| crystal | symmetry | system | method | remark | theoretical band gap [eV] |
|---|---|---|---|---|---|
| Zr-V-Co compound Zr2VCo3 | P63/mmc | - | HSEsol | - | 0.00 |
| As2Hf3P2Zr3 | Cm | - | r2SCAN | - | 0.00 |
| MgZn4Se5 | I-4 | (100) surface, 4.5 Å film | PBEsol | - | 2.04 |
| Co2GeRuSi2 | P4mm | - | HSE06 | - | 0.00 |
| Ge2SSe3 | P-1 | - | r²SCAN+D3(BJ) | - | 0.00 |
| Sc2Si3 (scandium silicide) | Fdd2 | (1 0 0) facet, film 9.0 angstroms in thickness | N12-SX | - | 0.00 |
| Fe-Co compound Fe7Co | Fmmm | (1 1 0) facet, film 7.9 angstroms in thickness | PBEsol | doubtful | 0.00 |
| SrV3O8 (strontium vanadium oxide) | C2/m | (1 0 0) facet, film 8.6 angstroms in thickness | HSE06 | - | 2.40 |
| Al3AsGaSb3 | P3m1 | - | sX-LDA | - | 0.00 |
| Y-Ir-Au-In compound Y3IrAu2In3 | P-62m | (10-10) facet, film 13.2 angstroms in thickness | r2SCAN | - | 0.00 |
| AsGa3In2Sb4(1 0 0) surface | Imm2 | film 8.7 angstroms in thickness | HSE06 | - | 1.15 |
| BaMgO2 (barium magnesium oxide) | Pnma | (0 1 0) facet, film 8.7 angstroms in thickness | HISS | - | 3.83 |
| Ca-Pt-Au compound Ca2PtAu | P21/m | (0 1 0) facet, film 8.8 angstroms in thickness | MS0 | - | 0.00 |
| Ca2AgCu2 | C2/c | (010) surface, 5.6 Å film | HSE06 | - | 0.00 |
| Sr-Sn compound Sr2Sn | Pnma | (0 0 1) facet, film 15.0 angstroms in thickness | HSEsol | - | 0.41 |
| ScZr5Zn4 | P4/mmm | - | HSE06 | - | 0.00 |
| AsAuTe(0 0 1) surface | C2/m | film 13.1 angstroms in thickness | r2SCAN | - | 0.00 |
| MnBiO4 | I41/amd | (110) surface, 7.7 Å film | HSE06 | - | 0.00 |
| K-Na-Mg-Bi compound KNaMg2Bi2 | P4mm | - | evGW@r²SCAN | - | 0.97 |
| NaLiMnI4 | I-4 | - | PBE0-1/3 | - | 5.78 |
| NpO5Se | P21/m | - | HISS | - | 4.27 |
| Pd2Au2Ag3 | C2/m | (001) surface, 12.5 Å film | PBEsol | - | 0.00 |
| ScPtCu | I4mm | (110) surface, 9.5 Å film | r2SCAN | - | 0.00 |
| Sr2NH | Fd-3m | - | WC | - | 1.57 |